First-principles data

## Hg7Se6Te [R3m, no. 160], same cell size and shape as Cd7Se6Te
DFT-r2SCAN results
average distance from each atom to its closest neighbor: 2.666 Å
average nearest-neighbor distance at the 4-coordinate Hg site: 2.684 Å

## Mg2CdZn2S5 [I-4m2]
PBEsol+D3(BJ) results
calculated bandgap energy: 2.0 eV

## Al5N2As3 [Cm]
DFT-r2SCAN results
formation energy from the elements: -0.8 eV atom⁻¹

## RbBrCl2 [R-3m, no. 166]
WC results
hole effective mass (harmonic mean over directions): 1.831 m_0

## MgHgZnS3 [Pmm2, no. 25]
PET-OMat-S (machine-learned potential) results
incompressibility: 57 GPa

## AlZr2Au3 [P4/mmm, no. 123]
vdW-DF-cx results
remark: doubtful
density of states within about 0.2 eV of the Fermi energy: 0.736 states/eV per atom

## ordered GaAs0.5Sb0.5 [P-4m2, no. 115], +2.25% isotropic strain within the (001) plane
DFT-PBEsol results
V/N: 26 Å³/atom

## Sm6IrO12 [R-3]
SevenNet-0 (machine-learned potential) results
Hill-averaged shear modulus GH: 50.82 GPa
VRH-averaged elastic modulus E: 133.8 GPa
single-crystal elastic constant C11: 196.1 GPa
single-crystal elastic constant C12: 99.04 GPa
single-crystal elastic constant C13: 81.77 GPa
single-crystal elastic constant C33: 179.6 GPa

## MgSe [R3m, no. 160], [1-100] axis strained uniaxially by +1.6%
DFT-r2SCAN results
calculated Eg (direct): 3.290 eV
observed: unstrained MgSe (zinc blende, F-43m): band gap 4.05 eV (300 K)

## Cd3Hg2S4Te [Imm2, no. 44], at p = 1 GPa
DFT-r2SCAN results
distance from sulfur to the furthest atom in its first coordination sphere: 2.577 Å
dilatation ΔV/V: -1.743 %

## Ca2Si3O8 [C2/m]
rigid-ion Morse (force field) results
remark: doubtful: it relaxed to a cell whose proportions differ from the given one's by over 8%
V/N: 11 Å³/atom

## Sb3AlSe2S2Te2 [Cm, no. 8]
rVV10 results
calculated bandgap energy: 0.7 eV

## ordered Hg0.25Cd0.75O [Pmmm, no. 47], same cell size and shape as MnCd3O4
DFT-r2SCAN results
average distance from each atom to its closest neighbor: 2.296 Å
average nearest-neighbor distance at the 6-coordinate Hg site: 2.356 Å

## Co4CuAgAl4 [Pm, no. 6]
DFT-r2SCAN results
remark: doubtful
formation energy from the elements: 0.0 eV atom⁻¹

## InGa2AsSb2 [P3m1], -1.2% biaxial strain in the (0001) plane
v2-sregTM results
calculated bandgap energy: 0.0 eV

## K2Na2TiTe4 [C222], -2% biaxial strain in the (100) plane
DFT-HSE06 results
distance from sodium to the furthest atom in its first coordination sphere: 3.024 Å
perpendicular strain ε⊥ along the (100) normal: 1.009 %